DFT results

| Formula | System | Method | Remark | Result |
|---|---|---|---|---|
| a-SiO₂ (4.1 OH/nm²) | reaction [C4H12NSi]* + Ru(C6H6)(chd) → [C4H12NSi]Ru(C6H6)* + chd (Ru(C6H6)(chd) = (benzene)(1,3-cyclohexadiene)ruthenium) at a full inhibitor layer of bis(dimethylamino)dimethylsilane (bound by SiMe2(NMe2)2 + H* → SiC4H12N* + C2H7N; 2.1 per nm²), less one molecule per cell,, 1.45 nm² cell | r²SCAN+rVV10 | not checked against measurements; a spectator ligand has slipped on or left its metal; an unconfirmed saddle; one patch of a glass that a learned potential made; the reference layer relaxed to a lower form; the slab has a lower form | ETS − E(separated reactants) 1.85 eV; activation barrier relative to the adsorbed state 2.64 eV |
| bare Ru(0001) | reaction HfCp(OMe)3 → Hf(C5H5)(OMe)2* + OMe* (HfCp(OMe)3 = (cyclopentadienyl)trimethoxohafnium) at a full inhibitor layer of bis(dimethylamino)dimethylsilane (bound by SiMe2(NMe2)2 → SiC6H17N2* + ½ H2; 1.9 per nm²), 1.57 nm² cell | rev-vdW-DF2//r²SCAN+rVV10 | not checked against measurements; the inhibitors move aside, over an unknown barrier | ETS − E(separated reactants) 1.97 eV; activation barrier relative to the adsorbed state 2.58 eV; increase in TS energy caused by the inhibitor, relative to the uninhibited surface, each at its best site 3.82 eV; ΔE, separated reactants → adsorbed products 1.22 eV |
| clean Pt(111) | reaction Ru(tmm)(CO)3 → C7H5O3Ru* + H* (by C-H scission; Ru(tmm)(CO)3 = tricarbonyl(trimethylenemethane)ruthenium) at a full inhibitor layer of butanethiol (bound by BuSH → C4H9S* + ½ H2; 5.4 per nm²), 1.67 nm² cell | rev-vdW-DF2//r²SCAN+rVV10 | not checked against measurements; a surface atom is drawn up, over an unknown barrier; from a constrained structure, not a true saddle | ETS − E(separated reactants) 4.20 eV; activation barrier relative to the adsorbed state 4.53 eV; increase in TS energy caused by the inhibitor, relative to the uninhibited surface, each at its best site 6.53 eV |
| clean Co(0001) | reaction Hf(NMe2)4 → Hf(NMe2)3* + NMe2* (Hf(NMe2)4 = tetrakis(dimethylamido)hafnium) at a full inhibitor layer of aniline (bound by aniline → C6H6N* + ½ H2; 2.0 per nm²), 1.47 nm² cell | r²SCAN+rVV10 | not checked against measurements; the inhibitors move aside, over an unknown barrier | ETS − E(separated reactants) -0.07 eV; activation barrier relative to the adsorbed state 0.81 eV; ΔE, separated reactants → adsorbed products -0.82 eV |
| clean amorphous Al₂O₃ | reaction MoOCl4 → MoOCl3* + Cl*, 1.11 nm² cell | r²SCAN+rVV10 | this method missed its lab check on barriers; one patch of a glass that a learned potential made | ETS − E(separated reactants) -1.41 eV |
| bare Cu(111) | reaction AlMe3 → AlMe2* + Me* (AlMe3 = trimethylaluminium) at a full inhibitor layer of acetic acid (bound by AcOH → C2H3O2* + ½ H2; 6.7 per nm²), 1.48 nm² cell | rev-vdW-DF2//r²SCAN+rVV10 | not checked against measurements; from a constrained structure, not a true saddle; the inhibitors move aside, over an unknown barrier | ETS − E(separated reactants) 0.25 eV; activation barrier relative to the adsorbed state 0.58 eV; increase in TS energy caused by the inhibitor, relative to the uninhibited surface, each at its best site 0.81 eV |
| bare W(110) | reaction HfCp(NMe2)3 → C11H22HfN3* + H* (by C-H scission; HfCp(NMe2)3 = (cyclopentadienyl)tris(dimethylamido)hafnium) at a full inhibitor layer of 1,2,4-triazole (bound by triazole → C2H3N3*; 2.7 per nm²), 1.48 nm² cell | r²SCAN+rVV10 | not checked against measurements | ETS − E(separated reactants) -0.39 eV; activation barrier relative to the adsorbed state 0.82 eV; increase in TS energy caused by the inhibitor, relative to the uninhibited surface, each at its best site 2.83 eV |
| clean TiN(100) | reaction [C2H3O2]* + Mo(PhEt)2 → [C2H3O2]Mo(PhEt)* + PhEt (Mo(PhEt)2 = bis(ethylbenzene)molybdenum) at a full inhibitor layer of acetic acid (bound by AcOH → C2H3O2* + ½ H2; 5.6 per nm²), less one molecule per cell,, 1.78 nm² cell | r²SCAN+rVV10 | not checked against measurements; from a constrained structure, not a true saddle | ETS − E(separated reactants) 2.38 eV; activation barrier relative to the adsorbed state 3.45 eV |
| amorphous Si3N4 with 4.3 NH2 and 4.3 NH per nm² | reaction [C2H3O2]* + Hf(NEtMe)4 → NEtMe* + [C2H3O2]Hf(NEtMe)3 (Hf(NEtMe)4 = tetrakis(ethylmethylamido)hafnium) at a full inhibitor layer of acetic acid (bound by AcOH + NH2* → C2H3O2* + NH3; 4.3 per nm²), 1.16 nm² cell | r²SCAN+rVV10 | not checked against measurements; from a constrained structure, not a true saddle; its edge-sharing tetrahedra may be unusually reactive; one patch of a glass that a learned potential made; the slab has a lower form | ETS − E(separated reactants) 1.60 eV |
| hydrogenated amorphous silicon carbonitride (SiCN:H) with 39% H (modelled as Si36N22C28H54) | reaction Si-CH3 + HF → Si-F + CH4 of one molecule with one Si-CH3 bond, at one 1.87 Å bond picked as typical, with the attacked Si bonded to 1 H and 3 C, and the leaving C to 3 H and 1 Si at angles of 105°, 113° and 114° to the bond | r²SCAN on r²SCAN+rVV10 geometries | barely checked against measurements; the glass is a bond-switching model; probably about 0.2 eV too low, to judge by coupled cluster on molecules | ΔE‡ (relative to the separated gas molecule and glass) 1.54 eV; activation energy relative to the molecule's lowest-energy state next to the bond 2.00 eV |
| hydrogenated amorphous silicon, with 10% H (modelled as H12Si108) | reaction Si-Si + NH3 → Si-NH2 + H-Si of one molecule with one Si-Si bond, mean over 3 typical bonds | rev-vdW-DF2 on r²SCAN+rVV10 geometries | barely checked against measurements; a learned potential made the glass; some cells of the glass have a lower form; probably about 0.2 eV too low, to judge by coupled cluster on molecules; many such bonds gave no path; at some sites a higher saddle may lie on the way | ΔE‡ (relative to the separated gas molecule and glass) 3.38 eV |
| native cobalt oxide, modelled as wurtzite CoO(0001) with 5.7 bridging OH/nm² | reaction Ru(tmm)(CO)3 → C7H5O3Ru* + H* (by C-H scission; Ru(tmm)(CO)3 = tricarbonyl(trimethylenemethane)ruthenium) at a full inhibitor layer of acetic acid (bound by AcOH + OH* → C2H3O2* + H2O; 5.7 per nm²), 1.40 nm² cell | r²SCAN+rVV10 | not checked against measurements; from a constrained structure, not a true saddle | ETS − E(separated reactants) 2.57 eV; activation barrier relative to the adsorbed state 2.99 eV; increase in TS energy caused by the inhibitor, relative to the uninhibited surface, each at its best site 2.34 eV |
| amorphous SiN:H network in which H makes up 20% of the atoms (Si₄₄N₆₂H₂₆ cell) | reaction Si-N + H2O → Si-OH + H-N of one molecule with one Si-N bond, at one 1.76 Å bond picked as typical, with the attacked Si bonded to 4 N, and the leaving N to 3 Si at angles of 120° and 122° to the bond | rev-vdW-DF2 on r²SCAN+rVV10 geometries | barely checked against measurements; the glass is a bond-switching model; probably about 0.2 eV too low, to judge by coupled cluster on molecules; the attacked bond doesn't fully break | ΔE‡ (relative to the separated gas molecule and glass) 1.89 eV; activation energy relative to the molecule's lowest-energy state next to the bond 2.09 eV |
| a-TiO₂ (4.1 OH/nm²) | reaction O-H* + Ru(tmm)(CO)3 → O-Ru(CO)3(tmm·H)* (Ru(tmm)(CO)3 = tricarbonyl(trimethylenemethane)ruthenium) at a full inhibitor layer of acetylacetone (enol) (bound by Hacac + OH* → C5H7O2* + H2O; 2.0 per nm²), less one molecule per cell,, 1.46 nm² cell | r²SCAN+rVV10 | not checked against measurements; one patch of a glass that a learned potential made | ETS − E(separated reactants) 0.38 eV; activation barrier relative to the adsorbed state 1.16 eV; increase in TS energy caused by the inhibitor, relative to the uninhibited surface, each at its best site 0.09 eV; ΔE, separated reactants → adsorbed products -0.52 eV |
| Si(100)-(2×1), with one H on each dimer atom | reaction [C4H9O3P]H* + HfCl4 → [C4H9O3P]HfCl3* + HCl at a full inhibitor layer of butylphosphonic acid (bound by BuPO3H2 + H* → PC4H10O3* + H2; 5.1 per nm²), less one molecule per cell,, 1.18 nm² cell | HSE06-D3(BJ)//r²SCAN+rVV10 | not checked against measurements; from a constrained structure, not a true saddle; the products lie above the transition state | ETS − E(separated reactants) 0.09 eV |
| clean Mo(110) | reaction Mo(PhEt)2 → C16H19Mo* + H* (by C-H scission; Mo(PhEt)2 = bis(ethylbenzene)molybdenum) at a full inhibitor layer of acetylacetone (enol) (bound by Hacac → C5H7O2* + ½ H2; 3.3 per nm²), 1.54 nm² cell | rev-vdW-DF2//r²SCAN+rVV10 | not checked against measurements | ETS − E(separated reactants) 1.78 eV; activation barrier relative to the adsorbed state 2.42 eV; increase in TS energy caused by the inhibitor, relative to the uninhibited surface, each at its best site 4.87 eV; ΔE, separated reactants → adsorbed products 0.92 eV |
| disordered RuO2 layer on Ru(0001), with 3.8 OH per nm² (a model of ruthenium's native oxide) | reaction [C6H6N]* + HfCl4 → Cl* + [C6H6N]HfCl3 at a full inhibitor layer of aniline (bound by aniline + OH* → C6H6N* + H2O; 3.8 per nm²), 1.57 nm² cell | rev-vdW-DF2//r²SCAN+rVV10 | not checked against measurements; from a constrained structure, not a true saddle; its electronic state is in doubt; one patch of a glass that a learned potential made; the products lie above the transition state | ETS − E(separated reactants) 0.60 eV |
| non-crystalline AlN | reaction Al-N + NH3 → Al-NH2 + H-N of one molecule with one Al-N bond, at one 1.84 Å bond picked as typical, with the attacked Al bonded to 4 N, and the leaving N to 4 Al at angles of 85°, 126° and 129° to the bond | PBE0-D3(BJ) on r²SCAN+rVV10 geometries | barely checked against measurements; a learned potential made the glass; other bonds change too; probably about 0.2 eV too low, to judge by coupled cluster on molecules; the search is unsure in glasses with a metal; the attacked bond doesn't fully break; includes a lasting rearrangement of the glass | ΔE‡ (relative to the separated gas molecule and glass) 2.64 eV |
| a-HfO₂ (6.7 OH/nm²) | reaction [C6H5N]H* + HfCp(NMe2)3 → [C6H5N]Hf(C5H5)(NMe2)2* + HNMe2 (HfCp(NMe2)3 = (cyclopentadienyl)tris(dimethylamido)hafnium) at a full inhibitor layer of aniline (bound by aniline + OH* → C6H6N* + H2O; 4.2 per nm²), less one molecule per cell,, 1.19 nm² cell | HSE06-D3(BJ)//r²SCAN+rVV10 | not checked against measurements; an unconfirmed saddle; one patch of a glass that a learned potential made | ETS − E(separated reactants) 0.89 eV; activation barrier relative to the adsorbed state 1.79 eV |
| non-crystalline Ta₂O₅ | reaction Ta-O + H2O → Ta-OH + H-O of one molecule with one Ta-O bond, at one 1.85 Å bond picked for a low transition state, with the attacked Ta bonded to 5 O, and the leaving O to 2 Ta at an angle of 134° to the bond | PBE0-D3(BJ) on r²SCAN+rVV10 geometries | barely checked against measurements; a learned potential made the glass; other bonds change too; probably about 0.2 eV too low, to judge by coupled cluster on molecules; the search is unsure in glasses with a metal; the attacked bond doesn't fully break; a higher saddle may lie on the way | ΔE‡ (relative to the separated gas molecule and glass) -0.13 eV; activation energy relative to the molecule's lowest-energy state next to the bond 0.74 eV |
| amorphous InGaZnO4 with 6.9 OH per nm² | reaction [C4H9S]* + HfCl4 → Cl* + [C4H9S]HfCl3 at a full inhibitor layer of butanethiol (bound by BuSH + OH* → C4H9S* + H2O; 5.2 per nm²), 1.16 nm² cell | HSE06-D3(BJ)//r²SCAN+rVV10 | not checked against measurements; from a constrained structure, not a true saddle; one patch of a glass that a learned potential made; the slab has a lower form | ETS − E(separated reactants) -0.29 eV; activation barrier relative to the adsorbed state 0.30 eV |